When one Kr atom in MgAl2O4 with an amorphous structure (at one cell's bottleneck, in a ring of 5 Al and 5 O atoms, centred 1.59 Å from the nearest atom of the undisturbed glass, closest contact Kr to O 2.54 Å, at the transition state) is calculated with r2SCAN+rVV10 (remark: a learned potential made the glass; bonds of the glass change; a lower path may be missing; the top is approximate, as no saddle converged), the harmonic wavenumber of the guest with the glass held still (highest mode) is 220 cm-1 and the harmonic wavenumber of the guest with the glass held still (2nd highest mode) is 210 cm-1. We ran r2SCAN ΔSCF on HSE06 geometries on a C atom (bonded to 1 C at 1.51 Å and 3 Si at 1.95 to 1.99 Å; 1.6 Å from the defect's centre; 2.4 Å into the 4H-SiC from the interface) at a Si vacancy (charge +2; 3.8 Å into the 4H-SiC from the interface) in a stack of 4H-SiC(11-20) with an overlayer of SiO2 (remark: atoms' shifts narrowly missed their lab check; one small model of the interface; atoms move off their sites) and found that its core-level C 1s binding-energy shift (relative to the mean line inside the 4H-SiC without the defect) is 1.79 eV. When a Sn atom (in C6H18N3Sn; bonded to 3 N, and to 3 O of the surface) of the adsorbed product of the step O-H* + Sn(NMe2)4 → O-Sn(NMe2)3* + HNMe2 on hydroxylated monoclinic HfO2(-111), with 2.3 terminal OH, 2.3 bridging OH and 2.3 H2O per nm² (coverage 0.76 per nm²) is calculated with r2SCAN ΔSCF on r2SCAN+rVV10 geometries (remark: not checked against measurements; the product may have lower forms), the core-level Sn 3d5/2 binding-energy shift (relative to Sn bonded to 4 N in gaseous Sn(NMe2)4) is -0.40 eV, the initial-state part of the Sn 3d5/2 shift (relative to Sn bonded to 4 N in gaseous Sn(NMe2)4) is 0.54 eV and the final-state (screening) part of the Sn 3d5/2 shift (relative to Sn bonded to 4 N in gaseous Sn(NMe2)4) is -0.94 eV. We ran r²SCAN on Sn on Zn's site with added H near the interface of amorphous Al2O3 on ZnO(11-20) (2.3 Å into the ZnO from interface 1) (remark: one site in one model; one charge is only metastable; the same calculation in HSE06 missed its lab check) and found that its transition level above valence band of ZnO (+3/+2) is 1.79 eV and its transition level above valence band of ZnO (+3/+1) is 1.31 eV. When the reaction H2O* → OH* + H* on Mo(321) precovered with 2.4 (Cp) per nm² (1.67 nm² cell) is calculated with RPBE//rev-vdW-DF2 (remark: the layer has a lower arrangement that the search missed), the activation barrier from the adsorbed reactant is 0.41 eV. We ran HSE06 on O_i near the SiO2/Si0.5Ge0.5(001) interface, Si0.5Ge0.5 strained to Si (0.1 Å into the Si0.5Ge0.5 from interface 1, 2 Si neighbours at charge 0, 2 Si at charge -2) (remark: one site in one model; a metastable level; its rebonding leaves an atom further out short of a bond; this method missed its lab check) and found that its transition level above valence band of Si0.5Ge0.5 (-1/-2) is 0.42 eV, its transition level below conduction band of Si0.5Ge0.5 (-1/-2) is 0.31 eV, its transition level above valence band of amorphous SiO2 (-1/-2) is 4.42 eV and its transition level below conduction band of amorphous SiO2 (-1/-2) is 3.06 eV. We ran HSE06 on an O vacancy in a stack of monoclinic HfO2(010) sandwiched between Mo(110) electrodes (monoclinic HfO2 region, 4.1 Å away from the last atomic plane of the electrode at interface 2, bonded to 4×Hf, 9.4×10¹³ cm⁻²) (remark: one site in one model; only metastable here; only its sign was checked against measurements) and found that its shift of the electron barrier (positive if the effective work function rises) is 0.01 eV. We ran harmonic transition-state theory on r2SCAN+rVV10//rev-vdW-DF2 on the reaction CoCp(CO)2* → Co(cyclo[CCHCHCHCH])(CO)2* + H* on Co/Si-terminated CoSi(100) precovered with 1.9 (Cp) per nm² (cell cross-section 1.56 nm^2) (remark: the same calculation in rev-vdW-DF2 missed its lab check on clean surfaces' barriers; the slab's lower magnetic state isn't used; may be too fast, as any rise to the separated fragments isn't counted) and found that its log10 of the reaction probability per collision from the gas (300 °C, if the layer doesn't block it) is 0.0. We ran HISS on Hg_Sn in rutile SnO2 [#136] (spin state with total moment 1 μB for defect charge -1 and 0 μB for defect charge -2) (remark: this method missed its lab check) and found that its transition level above valence band (-1/-2) is 2.60 eV and its transition level below conduction band (-1/-2) is 1.45 eV. We ran r2SCAN+rVV10 on a shorted capacitor of wurtzite Ga0.67Sc0.33N (0001) between Zr-ended ZrB2(0001) electrodes (8 cation planes thick, ordered alloy with zigzag chains of the rarer cation, AlB2-type ZrB2 strained to fit the film, single domain) (remark: not checked against measurements; an interface reacted; carriers spilled into the film in r2SCAN+rVV10, so barriers and fields reflect a pinned band edge, not the interface) and found that its out-of-plane electric field in the film (negative if it opposes the polarization) is 11.0 MV/cm. When WSe2 (2H polytype, P63/mmc) containing 3.2×10²⁰ Cl atoms per cm³ on 1% of its Se lattice sites (layered bulk, periodic dopants (q = 0), undoped r2SCAN+rVV10 cell, w/o SOC) is calculated with LAK on r2SCAN+rVV10 geometries (remark: not checked against measurements), the dopant scattering potential for electrons (rms matrix element times cell volume, between states 0.76 Å⁻¹ apart and 0.01 eV from the band edge) is 37 eV Å³. We ran PBEsol on r2SCAN+rVV10 geometries on a free-standing Hf0.5Zr0.5O2 slab (parent phase: monoclinic P21/c, orientation: (001), cation layers: 6) (Hf and Zr in alternate planes, 2×1 cell, bare, doped with 1 Ge for Hf per 53 Å² cell, dopants in the second cation layer at the face with the lower vacuum level before doping) (remark: not checked against measurements) and found that its solution energy (taking up rutile GeO2 and giving off monoclinic HfO2) is 0.483 eV per Ge and its change on doping in the vacuum-level step (face with the higher vacuum level before doping minus face with the lower vacuum level before doping) is -0.10 eV.